1. monoclinic V3Zn2O8 (C2/m), neutral vanadium on the zinc site, supercell size: 26 atoms: r2SCAN+D3(BJ)-ATM theoretical highest occupied to lowest unoccupied eigenvalue gap 0.139 eV
2. trigonal HgCdSeTe (P3m1), neutral cadmium on the mercury site (next to 4 Te), supercell size: 48 atoms: HSE06 hybrid DFT theoretical highest occupied to lowest unoccupied eigenvalue gap 0.046 eV
3. tetragonal TaAs (I4_1md), lead dopant on a tantalum site, substitution level 1/18: MS0 theoretical highest occupied to lowest unoccupied eigenvalue gap 0.000 eV
4. orthorhombic Cd4SSe2Te (Amm2), indium dopant on a cadmium site (next to 2 S and 2 Se), In doping level: 25%: HSE06 hybrid DFT theoretical highest occupied to lowest unoccupied eigenvalue gap 0.000 eV
5. TlSe-type In0.5Ga0.5Te, carbon dopant on a gallium site, substitution level 1/8: DFT (PBEsol) theoretical highest occupied to lowest unoccupied eigenvalue gap 0.000 eV
6. monoclinic Cr2Ag2SiS6 (C2/m): DFT (PBEsol) (remark: not the ground state) theoretical highest occupied to lowest unoccupied eigenvalue gap 0.000 eV
7. trigonal ordered Sn0.375Ge0.3125Si0.3125 (P3m1): r2SCAN meta-GGA theoretical highest occupied to lowest unoccupied eigenvalue gap 0.000 eV
8. orthorhombic GaIn4B2As7 (Imm2), mercury dopant on an indium site (site 2 of 2), substitution level 1/8: BEEF-vdW theoretical highest occupied to lowest unoccupied eigenvalue gap 0.000 eV